Within hybrid DFT (HSE06), an O atom (bonded to 2 Si at 1.59 to 1.60 Å with an angle of 164°; 6.0 Å into the amorphous SiO2 from the interface) in a stack of SiO₂/Si(111) interface (remark: one small model of the interface) is found to have a ground-state intrinsic atomic orbital (IAO) charge on the oxygen atom of -0.92 e.